Calculations on the gas-phase reaction HfCl3(acac) → HfCl2(acac) + Cl (acac: acetylacetonato) with PBE0-D3(BJ) yield a length of the Hf-Cl bond to the dissociating ligand before dissociation of 2.358 Å, a Σ(Wiberg-Mayer bond orders) to the leaving ligand of 0.95, a relaxed force constant of the cleaved bond, before cleavage of 214 N/m, a Bader charge of the leaving ligand in the reactant of -0.66 e and an electronic dissociation energy to unrelaxed fragments of 556 kJ mol⁻¹. With HSE06 ΔSCF on r2SCAN+rVV10 geometries, we obtain for a Hf atom (in HfI2; bonded to 2 I, and to 2 O of the surface) of the adsorbed product of the step O-H* + O-HfI3* → (O)2HfI2* + HI (earlier: HfI4 binds at O-H and loses I as HI) on amorphous SiO2 with 4.1 OH groups/nm² (adsorption density 0.69 nm⁻²) (remark: its lab check passed, but had no case like this; one small patch, and a learned potential made the glass; the surface is metastable, as it has a lower form; its calibration, in a metal, may not carry over; the product may have lower forms; less sure for a transition metal in a compound) a Hf 4f7/2 binding energy (referenced to the vacuum level of the adsorbate-free surface, calibrated to one measured line) of 22.93 eV. Calculations on gaseous ZnEt2(NH3) (name: amminediethylzinc) with ωB97M-V//ωB97X-D3(BJ) (remark: not checked against measurements; more diffuse functions might bind the anion more; the ion is at best metastable; a dipole-bound anion wouldn't show in this basis) yield an adiabatic electron affinity EA_ad (anion fragments into a weakly bound complex) of -0.61 eV. With transition-state theory on r2SCAN+rVV10, we obtain for tetrakis(dimethylamido)hafnium adsorbed on a full inhibitor layer of trimethoxy(propyl)silane (bound by Si(nPr)(OMe)3 + H* → SiC5H13O2* + CH4O; 2.0 per nm²) on amorphous TiO2 with 4.1 OH/nm² (simulation cell cross-section 1.46 nm²) (remark: not checked against measurements; one patch of a glass that a learned potential made; with estimated vibrations) an Arrhenius activation energy of molecular desorption at 250 °C of 0.78 eV, a log₁₀ of the Arrhenius prefactor for desorption of the intact molecule, in s⁻¹, at 250 °C of 19.1, a base-10 logarithm of the rate constant for desorption of the intact molecule in s⁻¹ at 150 °C of 9.8, a base-10 logarithm of the rate constant for desorption of the intact molecule in s⁻¹ at 250 °C of 11.6 and a base-10 logarithm of the rate constant for desorption of the intact molecule in s⁻¹ at 350 °C of 12.8. With hybrid DFT (HSE06), we obtain for Tc on Si's site in zinc-blende SiGe (F-43m) (an ordered alloy, net spin 1 μB at charge 0 and 0 μB at charge -1) a (0/-) CTL above the VBM of 0.43 eV and a (0/-) CTL below the CBM of 0.66 eV. Calculations on a freestanding (010)-oriented film of θ-phase Al2O3 (C2/m, 3 cation layers thick) (indices in the a, b, c = 11.8, 2.9, 5.6 Å setting, adsorbate-free) with one-shot HSE06 on r2SCAN+rVV10 orbitals and geometries (remark: not checked against measurements) yield an energy of the crystal that it was cut from relative to the bulk α (corundum, R-3c) phase of 45.1 meV per cation. With DFT (r2SCAN), we obtain for an In atom (bonded to 5 O; 2.48 Å from the defect) at an O vacancy (charge +2; the missing O was bonded to 3 In and 1 Zn; nearest metals In at 2.4 Å, In at 2.4 Å, In at 2.5 Å, Zn at 2.5 Å and Zn at 3.2 Å) in amorphous InGaZnO_x (In/Ga/Zn molar ratio 4/1/1) (remark: not checked against measurements; a learned potential made the glass; without the cell's charged background, about 0.2 eV higher per unit of positive charge; with the core hole its sign may differ) an initial-state contribution to the In 1s binding energy shift from the average over In atoms in the defect-free film of 0.52 eV and an initial-state contribution to the In 1s binding energy shift, referenced to the same atom with no defect present of 0.60 eV. With optB88-vdW//rev-vdW-DF2, we obtain for the reaction cyclo[C(CH3)(O)CHCHCHCH]* → (MeCp)* + O* on Ru(0001) (remark: the same calculation in rev-vdW-DF2 missed its lab check) an activation energy from the adsorbed reactant of 0.14 eV.